Simulation summary

r²SCAN+rVV10 gives ZnTe (111)A on Li2O (111), fit 2 a work per unit area to separate the interface into two free surfaces of 0.486 J/m^2, a shortest nearest-neighbour distance across the interface of 2.05 Å and an interface dipole Δ of 2.02 eV.
hybrid DFT (HSE06) predicts that PaYBa2O6 in Fm-3m has a computed smallest direct band-gap energy E_g,dir of 5.56 eV and a computed SOC-corrected band gap of 5.22 eV.
r²SCAN+rVV10 gives Cu (111) on CaCO3 (0001) (remark: this method failed a lab check: work of separation) a work per unit area to separate the interface into two free surfaces of 0.586 J/m^2.
r²SCAN+rVV10 predicts that hexagonal MoTe2 (0001) on OsAs2 (010) has a work per unit area to separate the interface into two free surfaces of 0.439 J/m^2, a shortest nearest-neighbour distance across the interface of 3.11 Å and an interface dipole Δ of -0.459 eV.
r²SCAN+rVV10 predicts that Bi2Te2Se (0001) on Si (111), fit 3 has a shortest nearest-neighbour distance across the interface of 2.62 Å.
r²SCAN+rVV10 predicts that In (001) on DyNiSb (110) has a shortest nearest-neighbour distance across the interface of 2.64 Å and an interface dipole Δ of 0.458 eV.
r²SCAN with hybrid band edges predicts that a-Sc0.6Si0.4O1.7 in contact with 4H-SiC (remark: a learned potential made the glass; this method failed a lab check: barrier for electrons) has a conduction band offset (insulator relative to the semiconductor) of 1.41 eV.
r²SCAN+rVV10 predicts that Sr2ZnN2 (001) on AlInAs2 (001) [zincblende (100)] has a work per unit area to separate the interface into two free surfaces of 0.938 J/m^2, a shortest nearest-neighbour distance across the interface of 2.08 Å and an interface dipole Δ of -2.00 eV.
r²SCAN+rVV10 predicts that SiC (110) (F-43m) on Ca2Ta2O7 (110) has a work per unit area to separate the interface into two free surfaces of 1.29 J/m^2, a shortest nearest-neighbour distance across the interface of 1.67 Å and an interface dipole Δ of 1.46 eV.
r²SCAN+rVV10 gives CaHI (001) on GaAs (100) a work per unit area to separate the interface into two free surfaces of 0.315 J/m^2, a shortest nearest-neighbour distance across the interface of 3.45 Å and an interface dipole Δ of -0.392 eV.
r²SCAN+rVV10 with HSE06 band edges gives P4/nmm PrSF(001) on Amm2 BaTiO3(100) (remark: 4f levels left out) a valence-band edge of the film above that of the substrate of 0.332 eV and a conduction-band edge of the film above that of the substrate of -1.11 eV.
r²SCAN+rVV10 gives Pnma LaLuO3(100) on F-43m InP(110) a work per unit area to separate the interface into two free surfaces of 1.37 J/m^2, a shortest nearest-neighbour distance across the interface of 2.13 Å and an interface dipole Δ of -1.17 eV.
r²SCAN+rVV10 with HSE06 band edges predicts that Au (111) on top of Bi2Ti4O11 (20-1), fit 2 (remark: this method failed a lab check: a barrier's change between two metals on one substrate) has an electron barrier height of 1.16 eV and a hole barrier height of 2.40 eV.
r²SCAN+rVV10 predicts that Na (100) on TiN (100) has a work per unit area to separate the interface into two free surfaces of 0.563 J/m^2, a shortest nearest-neighbour distance across the interface of 2.49 Å and a Φ(film) − Φ(substrate) of -0.118 eV.
r²SCAN+rVV10 gives fcc Co (100) on TiO2 (112) (I41/amd) a shortest nearest-neighbour distance across the interface of 1.94 Å and an interface dipole Δ of -0.882 eV.
r²SCAN+rVV10 with HSE06 band edges predicts that 1L ZrNCl supported on AuAl2 (111) (remark: this method failed a lab check: a barrier's change between two contacts, against spectra) has an electron barrier height of 0.123 eV and a hole barrier height of 2.76 eV.
DFT (r2SCAN) gives Co3FeMn4(010) surface in Immm an E_surf of 2.31 J/m^2.
r²SCAN+rVV10 gives Pnma Ca2Si(001) on Fm-3m MgSe(100) a work per unit area to separate the interface into two free surfaces of 0.796 J/m^2, a shortest nearest-neighbour distance across the interface of 2.61 Å and an interface dipole Δ of -0.716 eV.
r²SCAN+rVV10 gives P-3m1 HfS2(0001) on R3m KNO3(11-20) a work per unit area to separate the interface into two free surfaces of 0.196 J/m^2, a shortest nearest-neighbour distance across the interface of 3.05 Å and an interface dipole Δ of 0.00552 eV.
r²SCAN+rVV10 with HSE06 band edges predicts that RhTe (10-11) on top of SrZnO2 (001) (remark: this method failed a lab check: a barrier's change between two metals on one substrate) has an electron barrier height of 1.03 eV and a hole barrier height of 2.82 eV.
r²SCAN+rVV10 with HSE06 band edges gives AlGaAs2 (100) [zincblende (110)] on top of cubic SrZrO3 (110) a valence-band edge of the film above that of the substrate of 3.48 eV and a conduction-band edge of the film above that of the substrate of 0.380 eV.
r²SCAN+rVV10 predicts that Hg2CuTe3 in Imm2 has a K_0 of 50 GPa.
r²SCAN+rVV10 predicts that Si (110) on La2TiO5 (001) has a work per unit area to separate the interface into two free surfaces of 1.86 J/m^2, a shortest nearest-neighbour distance across the interface of 1.67 Å and an interface dipole Δ of 2.88 eV.
r²SCAN+rVV10 predicts that TiMg4N4 in P-1 has a W_ad on Ag(111) (r²SCAN+rVV10) of 1.13 J/m^2, an interfacial energy γ with the silver (111) surface calculated using r2SCAN+rVV10 of 1.64 J/m^2 and a wetting ratio with the silver (111) surface calculated using r2SCAN with the rVV10 van der Waals correction of 0.48.